Calculated properties

Formula	Space group	Theory	Result
ZrLa2SrO6	R3	r2SCAN	mean Bader charge (Sr) 1.58 e; mean Bader charge (La) 2.12 e; mean Bader charge (Zr) 2.62 e; mean Bader charge (O) -1.41 e
PtCoLa2N	P4/mmm	r2SCAN	mean Bader charge (La) 1.57 e; mean Bader charge (Co) 0.10 e; mean Bader charge (Pt) -1.62 e; mean Bader charge (N) -1.61 e
Nb2Rb3AsSe11	Cc	r²SCAN+rVV10	mean Bader charge (Rb) 0.82 e; mean Bader charge (Nb) 1.73 e; mean Bader charge (As) 0.44 e; mean Bader charge (Se) -0.58 e
Mg9CaBa2	R-3m	r2SCAN	mean Bader charge (Ba) 0.91 e; mean Bader charge (Ca) 1.34 e; mean Bader charge (Mg) -0.35 e
In3Ta2Sc4C3	C2/c	r2SCAN	mean Bader charge (Sc) 1.59 e; mean Bader charge (Ta) 1.32 e; mean Bader charge (In) -0.88 e; mean Bader charge (C) -2.12 e
AuVNb	Fmm2	r2SCAN	mean Bader charge (Nb) 0.32 e; mean Bader charge (V) 0.56 e; mean Bader charge (Au) -0.88 e
Pd5TlTe	P4/mmm	r2SCAN	mean Bader charge (Pd) -0.15 e; mean Bader charge (Tl) 0.45 e; mean Bader charge (Te) 0.28 e
CH7N9	P21/c	r²SCAN+rVV10	mean Bader charge (C) 1.84 e; mean Bader charge (H) 0.47 e; mean Bader charge (N) -0.57 e
RuCsH2F8	C2/m	r2SCAN	mean Bader charge (Cs) 0.96 e; mean Bader charge (Ru) 2.54 e; mean Bader charge (H) 0.75 e; mean Bader charge (F) -0.63 e
Fe13Si3	Pm-3m	r2SCAN	mean Bader charge (Fe) 0.05 e; mean Bader charge (Si) -0.23 e
Zn3Ho	Pnma	r2SCAN	mean Bader charge (Ho) 1.51 e; mean Bader charge (Zn) -0.50 e
Ti6CCl12	P1	r²SCAN+U	mean Bader charge (Ti) 1.73 e; mean Bader charge (C) -2.15 e; mean Bader charge (Cl) -0.69 e
Ag4Ni2F9	C2/c	r²SCAN+U	mean Bader charge (Ag) 0.91 e; mean Bader charge (Ni) 1.49 e; mean Bader charge (F) -0.74 e
CdCu4Ho	F-43m	r2SCAN	mean Bader charge (Ho) 1.55 e; mean Bader charge (Cu) -0.36 e; mean Bader charge (Cd) -0.11 e
VCrS4	C2	r²SCAN+rVV10	mean Bader charge (Cr) 1.38 e; mean Bader charge (V) 1.63 e; mean Bader charge (S) -0.75 e
K2SrHfH8	I-4	r2SCAN	mean Bader charge (K) 0.80 e; mean Bader charge (Sr) 1.53 e; mean Bader charge (Hf) 2.09 e; mean Bader charge (H) -0.65 e